Calculated properties

- nitrogen vacancy with added hydrogen near the interface between Si3N4 and (001) silicon, in the amorphous Si3N4, 2.1 Å away from interface 1: HSE06 hybrid DFT (remark: one site in one model; includes a wider rearrangement of the stack; the defect moves or rebonds away from this site; not checked against measurements) binding energy (positive if bound) relative to interstitial H 4.3 Å into the amorphous Si3N4 (Fermi level at the CBM of Si) 3.31 eV